Calculated properties

With DFT (PBEsol), we obtain for orthorhombic scandium gallium aluminum nitride ScGa2AlN4 (space group Pmm2, #25) (+2% [100] uniaxial strain) a cell volume per atom of 12 A^3/atom.
Calculations on cubic calcium aluminum lead oxide Ca6AlPbO2 (space group Fm-3m, #225) with DFT (PBEsol) yield a ΔEf of -1.5 eV/atom.
With r2SCAN meta-GGA, we obtain for tetragonal Au2 Ge1 Hg1 Te4 (space group I-42m, #121) a ΔEf of -0.1 eV/atom.
Calculations on tetragonal Ni-Cu compound NiCu4 (space group I4/m, #87) (under biaxial strain of +2.4% in the (001) plane) with AM05 yield a cell volume per atom of 11 A^3/atom.
With PBEsol+D3(BJ), we obtain for monoclinic F6 N1 O2 P1 (space group C2/m, #12) (at 1 gigapascals) a calculated band-gap energy of 3.1 eV.
Calculations on cubic zirconium ruthenium silicide ZrRu2Si (space group Fm-3m, #225) (-2% [001] uniaxial strain) with GW (G₀W₀@r2SCAN) yield a calculated minimum direct band gap of 0.756 eV.
With r2SCAN meta-GGA, we obtain for orthorhombic cesium indium bromide CsInBr3 (space group Imm2, #44) (under biaxial strain of -4.5% in the (001) plane) an E(ε) − E(0) of 13.76 meV per atom and a mean in-plane stress (negative in compression) of -1.240 GPa.
Calculations on rhombohedral Nb1 Rb3 Se1 Te3 (space group R3m, #160) (under biaxial strain of +2.4% in the (0001) plane) with DFT (PBEsol) (remark: doubtful) yield a static k value of 10.
With r2SCAN meta-GGA, we obtain for trigonal Co-Ni-Pt compound CoNi3Pt2 (space group P3m1, #156) (remark: without LO-TO splitting) a highest-frequency Γ mode without LO–TO splitting of 278 cm-1.
Calculations on hexagonal Ru-Al compound RuAl5 (space group P-62m, #189) with r2SCAN meta-GGA yield a lattice parameter a of 4.748 angstrom, a c of 4.492 angstrom, a density of 4.468 g/cm^3 and an average nearest-neighbor distance ⟨dNN⟩ of 2.675 angstrom.
Calculations on ZrOSe (space group P4/nmm) with PET-OMAD-S (machine-learned potential) yield an elastic stiffness constant C44 of 90.01 GPa, a Poisson's ratio (Voigt–Reuss–Hill average) of 0.289, a longitudinal wave velocity of the polycrystalline aggregate of 6.024 km s⁻¹, a transverse acoustic velocity vT in polycrystalline form of 3.283 km s⁻¹ and a Debye temperature from elastic constants of 445.9 K.
Calculations on Cs2Ag2ThS4 (space group C2/m) with DFT (PBEsol) yield a calculated band-gap energy of 1.4 eV.
With MACE-MPA-0 (machine-learned potential), we obtain for BaMgTe2 (space group R3m) a K0 of 38 GPa.
With PBEsol+DMFT, we obtain for W4Ni3 (space group P6/mmm) a highest long-lived on-site d-electron moment in the paramagnetic (PM) phase of 0.130 μ_B, a max. d-shell μ_inst of 1.076 μ_B and a quasiparticle mass enhancement 1/Z of 1.212.
With HISS+SOC, we obtain for trigonal V-Ni compound V2Ni (space group P-3m1, #164) a cell volume per atom of 12 A^3/atom.
Calculations on CuSn4 (space group Ccce) (-1% uniaxial strain along [010]) with r2SCAN meta-GGA (remark: without LO-TO splitting) yield a highest-frequency Γ mode without LO–TO splitting of 153 cm-1.
Calculations on rhombohedral hafnium tin sulfide HfSnS2 (space group R-3m, #166) with HSE06 hybrid DFT yield a wavenumber of the lowest-lying optical phonon at the Brillouin zone centre (negative if imaginary) of 32.74 cm-1.
Calculations on trigonal S5 Se1 Sn2 Zr1 (space group P3m1, #156) (under biaxial strain of -1.6% in the (0001) plane) with r2SCAN+D3(BJ) yield a lattice strain Δd/d0 of the (0001) planes of 0.984 %.
Calculations on rhombohedral ordered Ga0.75Al0.25N (space group R3m, #160) (-0.8% [11-20] uniaxial strain) with GFN1-xTB (tight binding) yield an E(ε) − E(0) of 0.369 meV per atom and a uniaxial stress σ (positive in tension) of -1.156 GPa.
With r2SCAN meta-GGA, we obtain for Ta3VN2 (space group P3m1) a phonon contribution to the basal-plane electrical resistivity at 300 K of 28.14 uOhm cm, a phonon resistivity ρph parallel to c at T = 300 K of 20.62 uOhm cm, an e-ph coupling constant of 0.597 and an electronic mean free path at T = 300 K of 4.466 nm.
Calculations on LuTa2Ge2 (space group I4/mmm) with DFT-LDA yield a ΔEf of -0.5 eV/atom.
With PET-MAD-S 1.6 (machine-learned potential), we obtain for tetragonal Rh-Pt-Zn compound RhPt2Zn (space group P4/mmm, #123) a wavenumber of the lowest-lying optical phonon at the Brillouin zone centre (negative if imaginary) of 99.77 cm-1.
Calculations on tetragonal W-Ni-Ga compound WNi3Ga2 (space group P4/mmm, #123) with AM05 yield a cell volume per atom of 12 A^3/atom.
Calculations on Sr3Ta2O8 (space group R-3m) with HSE06 hybrid DFT yield a calculated band-gap energy of 5.8 eV.
With DSH, we obtain for monoclinic Br1 Cd3 I2 P1 (space group Pm, #6) a calculated band-gap energy of 2.9 eV.
Calculations on hexagonal B2 Ge1 Sn1 V4 (space group P-6m2, #187) with DFT (PBEsol) yield an elastic stiffness constant C33 of 264.2 GPa, an elastic stiffness constant C44 of 147.1 GPa, a Poisson's ratio (Voigt–Reuss–Hill average) of 0.268, a longitudinal wave velocity of the polycrystalline aggregate of 6.613 km s⁻¹, a transverse acoustic velocity vT in polycrystalline form of 3.722 km s⁻¹ and a Debye temperature from elastic constants of 526.9 K.
Calculations on orthorhombic Cd1 Hg2 S2 Se1 (space group Cmc2_1, #36) with r2SCAN+D3(BJ) yield a cell volume per atom of 27 A^3/atom.
With N12, we obtain for rhombohedral Ba-Mg-Ag compound Ba2Mg3Ag (space group R-3m, #166) a ΔEf of 0.0 eV/atom.
Calculations on rhombohedral As2 In4 N1 P1 (space group R3m, #160) with r2SCAN+rVV10 yield an electronic DOS in a window of about ±0.2 eV centered on the Fermi energy of 0.084 states/eV per atom.
With MACE-MPA-0+D3(BJ) (machine-learned potential), we obtain for rhombohedral thorium osmium hydride ThOsH6 (space group R-3m, #166) (under biaxial strain of +1% in the (10-10) plane) an E(ε) − E(0) of 1.248 meV per atom and a mean in-plane stress (negative in compression) of 2.325 GPa.
Calculations on orthorhombic Ir-Al compound IrAl7 (space group Cmmm, #65) with HSE12 yield a calculated band-gap energy of 0.0 eV.
Calculations on tetragonal beryllium zinc sulfide BeZnS2 (space group I-42d, #122) with DFT (PBEsol) yield a calculated band-gap energy of 3.0 eV.